{"compound": "monoclinic HfO2", "system": "interstitial Mn diffusion, path: the lowest for long-range travel along one line, charge +2", "method": "DFT (r2SCAN)", "remark": "a change of spin could lower the barrier; the supercell may bias an open shell's anisotropy; a doubtful electronic state; it may have changed its form; not checked against measurements", "migration energy at +2% biaxial strain in the (001) plane [eV]": 3.362}
{"compound": "α-quartz SiO2", "system": "interstitial F diffusion, path: the lowest for long-range travel along one line, charge -1", "method": "DFT (r2SCAN)", "remark": "a rival form or path lies close; it may have changed its form; not checked against measurements", "migration energy at +2% biaxial strain in the (001) plane [eV]": 0.364}
{"compound": "alpha-Ti", "space_group": "P63/mmc", "system": "interstitial O diffusion, path: the lowest for long-range travel", "method": "DFT-PBEsol", "remark": "it may have changed its form; this method missed its lab check", "migration energy at +2% biaxial strain in the (001) plane [eV]": 2.022, "migration energy at +1% strain under uniaxial stress along [100], most favorable orientation [eV]": 2.101}
{"compound": "wurtzite BeO", "system": "interstitial C diffusion, path: the lowest for long-range travel, charge -2", "method": "DFT (r2SCAN)", "remark": "a rival form or path lies close; it may have changed its form; not checked against measurements", "migration energy at +2% biaxial strain in the (001) plane [eV]": 1.210}
{"compound": "beta-Ga2O3", "space_group": "C2/m", "system": "N migration by the interstitial mechanism, path: the lowest for long-range travel along one line, charge +3", "method": "DFT (r2SCAN)", "remark": "a rival form or path lies close; it may have changed its form; not checked against measurements", "migration energy at +2% biaxial strain in the (001) plane [eV]": 0.541}
{"compound": "hexagonal La2O3", "space_group": "P-3m1", "system": "La-vacancy-assisted migration of La-site Fe, path: the lowest for long-range travel within one plane, charge -3", "method": "DFT (r2SCAN)", "remark": "a rival form or path lies close; the supercell may bias an open shell's anisotropy; it may have changed its form; not checked against measurements", "migration energy at +2% biaxial strain in the (001) plane [eV]": 1.491}
{"compound": "alpha-Al2O3", "space_group": "R-3c", "system": "Cl migration by the interstitial mechanism, path: the lowest for long-range travel, charge +1", "method": "DFT (r2SCAN)", "remark": "a rival form or path lies close; it may have changed its form; not checked against measurements", "migration energy at +2% biaxial strain in the (001) plane [eV]": 1.870}